formula & space group & system & method & remark & result \\
\hline
cubic titanium zinc nitride (Ti$_{3}$Zn$_{3}$N) & Fd-3m & (100) surface plane, terminated by a half layer of Ti, with Ti beneath & DFT (r2SCAN) & - & workfunction 3.65 eV \\
4H-SnS2 & P63mc & interstitial H & r²SCAN+rVV10 with HSE06 band edges & further charges may be stable & unpaired electron count at charge +1 0.00; unpaired electron count at charge 0 1 \\
BaSr2Y6O12 & P-6 & (11-20) surface, ending in half a plane of BaSr2 over 2 O and O, from the bulk band edges & hybrid DFT (HSE06) & - & electron affinity 0.01 eV \\
3R-CuRhO$_{2}$ & - & O vacancy defect (Vac$_\text{O}$) & DD-RSH-CAM & - & (+/0) charge transition level above the VBM 1.09 eV; (+/0) charge transition level below the CBM 1.50 eV; (0/-) charge transition level above the VBM 1.98 eV; (0/-) charge transition level below the CBM 0.61 eV \\
(11-20) rhombohedral In$_{2}$(CN$_{2}$)$_{3}$ surface & R-3c & CN$_{4}$-terminated, with 2 C beneath & DFT (r2SCAN) & - & occupied surface-state level above the bulk VBM 1.00 eV; isotropic part of the surface stress tensor (positive for tension) 1.0 N/m \\
Ba2TiSnO6 & Fm-3m & La on Ba's site & hybrid DFT (HSE06) & further charges may be stable & (+/0) charge transition level above the VBM 3.81 eV; (+/0) charge transition level below the CBM 0.68 eV \\
monoclinic ordered Bi$_{2}$Te$_{1.5}$Se$_{1.5}$ & Cm & - & r²SCAN+rVV10 & - & theoretical band-gap energy 0.48 eV \\
orthorhombic Ag$_{2}$GeS$_{3}$ & Cmc2$_{1}$ & S-site Cl (Cl$_\text{S}$), site 8b, x/a = 0.16, y/b = 0.2, z/c = 0.39 & hybrid DFT (HSE06) & - & (+/-) charge transition level above the VBM 1.32 eV; (+/-) charge transition level below the CBM 0.32 eV \\
β-Ga2O3 & C2/m & N on O's site next to Si on Ga's site & hybrid DFT (HSE06) & N_O–Si_Ga(+5) is lower with its parts further apart; N_O–Si_Ga(+5) has rearranged away from the named sites; the host may rearrange around N_O–Si_Ga(+5); N_O–Si_Ga(+5) may not be converged & (5+/2+) charge transition level above the VBM 0.77 eV; (5+/2+) charge transition level below the CBM 3.42 eV \\
orthorhombic lithium strontium antimonide (LiSrSb) & Pnma & (101) surface plane, Li-terminated, with Sb beneath, from the bulk band edges & hybrid DFT (HSE06) & - & electron affinity 2.62 eV \\
rhombohedral HgIn$_{4}$P$_{4}$S & R3m & P-site C (C$_\text{P}$), 3a position with (x, y, z) = (0, 0, 0.25) & r²SCAN+rVV10 with HSE06 band edges & - & (0/-) charge transition level above the VBM 0.04 eV; (0/-) charge transition level below the CBM 1.13 eV \\
triclinic C$_{12}$H$_{2}$AgBr$_{2}$N$_{4}$ & P-1 & - & r²SCAN+rVV10 & - & formation enthalpy 0.34 eV per atom \\
orthorhombic scandium indium sulfide (Sc$_{6}$InS$_{4}$) & Cmcm & (100) surface plane, Sc$_{6}$InS$_{4}$-terminated, with Sc$_{6}$InS$_{4}$ beneath & DFT (r2SCAN) & - & shift of the outer In atoms toward the vacuum, relative to the slab midplane -0.04 angstrom; shift of the outer S atoms toward the vacuum, relative to the slab midplane 0.10 angstrom \\
triclinic Ag$_{2}$VO$_{2}$(AsO$_{4}$) & P-1 & As vacancy defect (Va$_\text{As}$) & hybrid DFT (HSE06) & further charges may be stable & (2-/4-) charge transition level above the VBM 2.00 eV; (2-/4-) charge transition level below the CBM 0.91 eV \\
(010) orthorhombic W$_{2}$C surface & - & W$_{2}$C-terminated, with W$_{2}$C beneath & DFT (r2SCAN) & - & isotropic part of the surface stress tensor (positive for tension) -0.1 N/m \\
antiperovskite Ca3BiN & Pm-3m & interstitial N & r²SCAN with HSE06 band edges & - & unpaired electron count at charge +1 2; unpaired electron count at charge 0 1; unpaired electron count at charge -1 0.00 \\
PdSe & P42/m & (121) surface, ending in Se over Se and Pd & DFT (r2SCAN) & - & shift of the outer Se atoms toward the vacuum, relative to the slab midplane -0.12 angstrom \\
eta-Ta2N3 & Pnma & (001) surface, ending in Ta over N & DFT (r2SCAN) & - & workfunction 3.92 eV \\
(102) orthorhombic BiSbSe$_{3}$ surface & Pnma & Se-terminated, with Bi beneath & r²SCAN+rVV10 & - & shift of the outer Se atoms toward the vacuum, relative to the slab midplane -0.05 angstrom \\
rhombohedral sodium barium tantalum oxide (NaBa$_{3}$TaO$_{6}$) & R-3c & Ta-on-Na antisite (Ta$_\text{Na}$) & r²SCAN with HSE06 band edges & further charges may be stable & (4+/3+) charge transition level above the VBM 3.21 eV; (4+/3+) charge transition level below the CBM 1.71 eV; (3+/2+) charge transition level above the VBM 3.52 eV; (3+/2+) charge transition level below the CBM 1.40 eV; (2+/+) charge transition level above the VBM 3.76 eV; (2+/+) charge transition level below the CBM 1.16 eV \\
triclinic silver copper indium telluride (AgCu$_{3}$In$_{4}$Te$_{8}$) & P1 & (-211) surface plane, terminated by a half layer of Te, with 2 Te beneath, from the bulk band edges & r²SCAN+rVV10 & - & ionization potential 4.91 eV \\
SrGeO3 & P21/c & (012) surface, ending in O over 3 O & DFT (r2SCAN) & - & occupied surface-state level above the bulk VBM 0.24 eV; isotropic part of the surface stress tensor (positive for tension) 0.6 N/m \\
monoclinic ordered AgAlSe$_{0.5}$S$_{1.5}$ & C2 & interstitial H atom (H$_\text{i}$), Δμ at the growth limit of lowest defect ΔH$_{f}$ & r²SCAN with HSE06 band edges & - & defect formation energy with E$_{F}$ halfway between the VBM and CBM 1.65 eV \\
(101) tetragonal SrIrPdGaSn surface & P4/nmm & terminated by a half layer of Sr, with PdGa beneath & DFT (r2SCAN) & - & workfunction 2.88 eV \\
Ga$_{1.875}$Dy$_{0.125}$O$_{3}$ & C2/m & substitutionally disordered alloy & hybrid DFT (HSE06) & 4f levels left out & theoretical minimum direct band gap 4.31 eV \\
(111) monoclinic Ca$_{5}$GeSe$_{6}$ surface & C2/m & Ca$_{2}$Se$_{2}$-terminated, with CaGeSe$_{2}$ beneath, from the bulk band edges & hybrid DFT (HSE06) & - & electron affinity 2.08 eV \\
Pb2Ti3O8 & C2/m & (100) surface, ending in Pb over O, from the bulk band edges & hybrid DFT (HSE06) & - & ionization potential 4.98 eV \\
(100) BaWO$_{4}$-II surface & - & O-terminated, with 2 O beneath, from the bulk band edges & DFT (r2SCAN) & - & electron affinity 2.50 eV \\
orthorhombic europium cadmium arsenide (Eu$_{2}$CdAs$_{2}$) & Cmc2$_{1}$ & (010) surface plane, Eu-terminated, with As beneath & r²SCAN+rVV10 & - & workfunction 2.60 eV \\
Y3ZrO6 & R-3 & - & DFT (r2SCAN) & - & V/N 14.5 Å³/atom \\
gallium nitride (GaN) & - & Ga-site W (W$_\text{Ga}$), Δμ at the growth limit of lowest defect ΔH$_{f}$ & r²SCAN with HSE06 band edges & further charges may be stable & defect formation energy with E$_{F}$ halfway between the VBM and CBM 2.07 eV \\
orthorhombic Ge$_{4}$Se$_{9}$ & Pca2$_{1}$ & Se-site F (F$_\text{Se}$), 4a position with (x, y, z) = (0.15, 0.34, 0.48) & DD-RSH-CAM & - & zero-phonon line (ZPL) for electron capture at q = +1 1.57 eV; d$_{FC}$ (electron capture, initial charge state +1) 1.22 eV; mean phonon energy ħω for electron capture at q = +1 14 meV; lower-bound estimate of the Huang–Rhys parameter S for electron trapping in charge state +1 90.1; classical ΔE$_{b}$ for nonradiative electron capture at charge +1 0.03 eV \\